Simulation summary

[r²SCAN] YNiPt4 [R3m]: formation energy = -0.65 eV/atom